Task: estimate the r2SCAN meta-GGA result for the (110) surface of RhIr2 (Immm).
Answer: E_vac − EF 5.4 eV

Q: What does HSE06, as a correction to r2SCAN+rVV10 give for a Bi1 K3 Te3(110) slab (P213, #198)?
A: The ionisation potential at the HSE06 level is 5.33 eV and the hybrid-functional (HSE06) electron affinity at the most stable facet is 3.19 eV.